| formula | space group | method | result |
|---|---|---|---|
| Ti-Pd-Pt compound TiPd$_{5}$Pt$_{6}$ | Immm | DFT-r2SCAN | interband ε2 (3 eV) 14; interband ε2 (5 eV) 4.8 |
| rock-salt ScSe | Fm-3m | DFT-r2SCAN | interband ε2 (3 eV) 1.0; interband ε2 (5 eV) 8.1 |
| Ag-Zn compound Ag$_{2}$Zn | C2/c | DFT-r2SCAN | interband ε2 (3 eV) 3.5; interband ε2 (5 eV) 3.7 |
| HfPd6Au | P4/mmm | DFT-r2SCAN | interband ε2 (0.5 eV) 56; interband ε2 (0.75 eV) 45; interband ε2 (1 eV) 44; interband ε2 (1.25 eV) 22; interband ε2 (1.5 eV) 17; interband ε2 (2 eV) 22 |
| Sc-Ru-Al compound Sc$_{4}$Ru$_{3}$Al | R-3m | DFT-r2SCAN | interband ε2 (0.5 eV) 86; interband ε2 (0.75 eV) 79; interband ε2 (1 eV) 34; interband ε2 (1.25 eV) 23; interband ε2 (1.5 eV) 20; interband ε2 (2 eV) 14 |
| Ti4Ni2P3 | Amm2 | DFT-r2SCAN | interband ε2 (3 eV) 14; interband ε2 (5 eV) 9.7 |
| Sc-Zn compound Sc$_{5}$Zn$_{24}$ | I-43m | DFT-r2SCAN | interband ε2 (0.5 eV) 117; interband ε2 (0.75 eV) 64; interband ε2 (1 eV) 53; interband ε2 (1.25 eV) 41; interband ε2 (1.5 eV) 34; interband ε2 (2 eV) 24 |
| La$_{6}$Zn$_{5}$Sb (lanthanum zinc antimonide) | Cmmm | DFT-r2SCAN | interband ε2 (0.5 eV) 50; interband ε2 (0.75 eV) 35; interband ε2 (1 eV) 40; interband ε2 (1.25 eV) 39; interband ε2 (1.5 eV) 33; interband ε2 (2 eV) 20 |
| G-phase Ta$_{6}$Ni$_{16}$Si$_{7}$ | - | DFT-r2SCAN | interband ε2 (0.5 eV) 90; interband ε2 (0.75 eV) 65; interband ε2 (1 eV) 37; interband ε2 (1.25 eV) 28; interband ε2 (1.5 eV) 20; interband ε2 (2 eV) 29 |
| TiTa$_{2}$B$_{4}$ (titanium tantalum boride) | Immm | DFT-r2SCAN | interband ε2 (3 eV) 15; interband ε2 (5 eV) 10 |
| Sc-Ta-Co-Ru compound ScTaCoRu | F-43m | DFT-r2SCAN | interband ε2 (0.5 eV) 67; interband ε2 (0.75 eV) 32; interband ε2 (1 eV) 24; interband ε2 (1.25 eV) 21; interband ε2 (1.5 eV) 18; interband ε2 (2 eV) 21 |
| Ca-W-Al compound CaW$_{2}$Al$_{4}$ | I4/mmm | DFT-r2SCAN | interband ε2 (0.5 eV) 24; interband ε2 (0.75 eV) 35; interband ε2 (1 eV) 34; interband ε2 (1.25 eV) 22; interband ε2 (1.5 eV) 18; interband ε2 (2 eV) 15 |
| V2AlC | R3m | DFT-r2SCAN | interband ε2 (3 eV) 16; interband ε2 (5 eV) 14 |
| Sc-Hf-Ir-Zn compound ScHf$_{2}$Ir$_{4}$Zn | R-3m | DFT-r2SCAN | interband ε2 (0.5 eV) 49; interband ε2 (0.75 eV) 33; interband ε2 (1 eV) 32; interband ε2 (1.25 eV) 33; interband ε2 (1.5 eV) 24; interband ε2 (2 eV) 13 |
| YIrAl | Pbcm | DFT-r2SCAN | interband ε2 (0.5 eV) 47; interband ε2 (0.75 eV) 26; interband ε2 (1 eV) 15; interband ε2 (1.25 eV) 16; interband ε2 (1.5 eV) 21; interband ε2 (2 eV) 20 |
| Sc-Rh-Zn compound ScRh$_{4}$Zn$_{3}$ | R-3m | DFT-r2SCAN | interband ε2 (3 eV) 14; interband ε2 (5 eV) 9.1 |
| Pt5Ge2 | P4/mmm | DFT-r2SCAN | interband ε2 (0.5 eV) 8.5; interband ε2 (0.75 eV) 12; interband ε2 (1 eV) 21; interband ε2 (1.25 eV) 41; interband ε2 (1.5 eV) 47; interband ε2 (2 eV) 47 |
| MgNi$_{4}$P$_{3}$ (magnesium nickel phosphide) | P4/mmm | DFT-r2SCAN | interband ε2 (3 eV) 14; interband ε2 (5 eV) 8.1 |
| Rh$_{3}$Zn$_{2}$Si (rhodium zinc silicide) | Cmmm | DFT-r2SCAN | interband ε2 (0.5 eV) 22; interband ε2 (0.75 eV) 18; interband ε2 (1 eV) 18; interband ε2 (1.25 eV) 20; interband ε2 (1.5 eV) 19; interband ε2 (2 eV) 18 |
| Y4SiTe3 | Cmmm | r2SCAN+rVV10 | interband ε2 (3 eV) 5.7; interband ε2 (5 eV) 10 |
| Ba$_{2}$BiPtO$_{6}$ (barium bismuth platinum oxide) | Fm-3m | DFT-r2SCAN | interband ε2 (3 eV) 7.4; interband ε2 (5 eV) 1.4 |
| Sc$_{3}$ZrN$_{4}$ (scandium zirconium nitride) | Cmmm | DFT-r2SCAN | interband ε2 (3 eV) 4.0; interband ε2 (5 eV) 5.7 |
| Mg-In-Sn compound MgIn$_{3}$Sn$_{3}$ | R-3 | DFT-r2SCAN | interband ε2 (0.5 eV) 293; interband ε2 (0.75 eV) 148; interband ε2 (1 eV) 86; interband ε2 (1.25 eV) 53; interband ε2 (1.5 eV) 39; interband ε2 (2 eV) 21 |
| SrZr$_{3}$N$_{4}$ (strontium zirconium nitride) | P6$_{3}$/mmc | DFT-r2SCAN | interband ε2 (0.5 eV) 8.8; interband ε2 (0.75 eV) 5.3; interband ε2 (1 eV) 28; interband ε2 (1.25 eV) 18; interband ε2 (1.5 eV) 12; interband ε2 (2 eV) 1.4 |
| Y$_{3}$IrPdAgIn$_{3}$ | P-6 | DFT-r2SCAN | interband ε2 (3 eV) 14; interband ε2 (5 eV) 6.2 |
| Mg3Cu7Zn2 | R-3m | DFT-r2SCAN | interband ε2 (3 eV) 7.1; interband ε2 (5 eV) 4.0 |
| Pd-Cu-Ag compound Pd$_{2}$CuAg | R3m | DFT-r2SCAN | interband ε2 (0.5 eV) 29; interband ε2 (0.75 eV) 29; interband ε2 (1 eV) 26; interband ε2 (1.25 eV) 23; interband ε2 (1.5 eV) 21; interband ε2 (2 eV) 16 |
| In-Ga compound InGa$_{6}$ | P4/nbm | DFT-r2SCAN | interband ε2 (3 eV) 9.2; interband ε2 (5 eV) 1.9 |
| Mg3Zn2Sn | P4/mmm | DFT-r2SCAN | interband ε2 (0.5 eV) 80; interband ε2 (0.75 eV) 46; interband ε2 (1 eV) 63; interband ε2 (1.25 eV) 29; interband ε2 (1.5 eV) 15; interband ε2 (2 eV) 14 |
| Zr$_{2}$Ni$_{3}$Si$_{4}$ (zirconium nickel silicide) | Cmce | DFT-r2SCAN | interband ε2 (3 eV) 15; interband ε2 (5 eV) 11 |
| PdCuSn2 | P21/m | DFT-r2SCAN | interband ε2 (3 eV) 12; interband ε2 (5 eV) 7.1 |
| Rh-Ag-Zn compound RhAgZn$_{2}$ | P4/mmm | DFT-r2SCAN | interband ε2 (3 eV) 13; interband ε2 (5 eV) 5.8 |